## SbTeBr in P3m1, sheet, 2 layers
HSE06+D3(BJ) results
electron effective mass: 0.19 m_e

## K2SCl4Br2 in I4/m
PBEsol results
electron effective mass: 0.46 m_e

## indium aluminum antimonide (InAl4Sb5) in Imm2
r2SCAN results
remark: doubtful
electron effective mass: 0.29 m_e

## calcium magnesium fluoride (CaMg3F8) in Pm-3m
r2SCAN results
electron effective mass: 0.51 m_e

## copper(II) tantalate in Imm2
HSEsol results
electron effective mass: 1.68 m_e

## Ba4SnF10 in I4/m
r2SCAN results
electron effective mass: 1.17 m_e

## SSeW in Pnma, two-dimensional (2D) nanosheet, 1-layer slab
HSE06+D3(BJ) results
electron effective mass: 0.28 m_e

## AuBr2ClK2Rb2 in P2/m
LDA results
electron effective mass: 0.67 m_e

## CaOCl in C2/m
HISS results
electron effective mass: 1.14 m_e

## Li3Al2GaO6 in C2/m
LDA results
electron effective mass: 0.54 m_e

## MoS2Se2Te2W2 in Cm
rev-vdW-DF2 results
remark: doubtful
electron effective mass: 0.60 m_e

## Al2SiSe in I-42d
r2SCAN-L results
electron effective mass: 0.38 m_e

## As4Ba3Ca3P2 in R32
r2SCAN+rVV10 results
electron effective mass: 0.25 m_e

## intermetallic NbCoPb in F-43m
HISS results
electron effective mass: 0.68 m_e

## HfTiPd4O12 in C2/m
SG4 results
electron effective mass: 0.70 m_e

## Bi2Ge2Se5 in P-3m1
r2SCAN+rVV10 results
electron effective mass: 0.17 m_e

## MgPSe3 in R-3, two-dimensional (2D) nanosheet, 1-layer slab
HSE06+D3 results
remark: doubtful: two programs disagree under rVV10
electron effective mass: 0.41 m_e

## indium aluminum gallium antimonide (In3Al2GaSb6) in P31m
r2SCAN results
electron effective mass: 0.06 m_e

## indium gallium sulfide (InGaS2) in P6_3mc, two-dimensional (2D) nanosheet, 2-layer-thick film
r2SCAN+D4 results
electron effective mass: 0.22 m_e

## Sr2HfZrO6 in I4/m
MS-B86bl results
electron effective mass: 0.65 m_e

## SiBiTe3 in R-3, sheet, 2 layers
HSE06+D3 results
electron effective mass: 0.13 m_e

## AsO8SbSc2 in P-1
PBEsol results
electron effective mass: 0.48 m_e

## Cu3Na3P2S4Se4 in P1
PBEsol+D3 results
electron effective mass: 0.27 m_e

## CsZnI3 in C2/m
PBEsol results
electron effective mass: 0.32 m_e